HSE06 hybrid DFT run on 4H-SiC (P63mc), P on Si's site next to interstitial F, 4H polytype, charge +1, spin 1/2, on the quasi-cubic site of Si, about C1 symmetry, nucleus: C with 4 Si at 1.87 to 1.89 Å, 2.68 Å from the atom with the most spin (remark: this charge is never the stable one) finished: isotropic ¹³C hyperfine coupling a = 37.8 MHz, axial ¹³C hyperfine coupling b (A∥ = a + 2b) = 6.01 MHz, net spin on the atom (in its Voronoi cell) = 0.059 electrons, net s spin on the atom (in its PAW sphere) = 0.006 electrons, net p spin on the atom (in its PAW sphere) = 0.031 electrons
PBEsol on HSE06 geometries run on diamond (C), substitutional technetium impurity (Tc_C), charge 0, spin 1/2, about D2d symmetry, nucleus: C with 4 C at 1.51 to 1.56 Å, 2.57 Å from the atom with the most spin, mean of 4 alike finished: isotropic ¹³C hyperfine coupling a = 41.0 MHz, axial ¹³C hyperfine coupling b (A∥ = a + 2b) = 3.11 MHz, net spin on the atom (in its Voronoi cell) = 0.025 electrons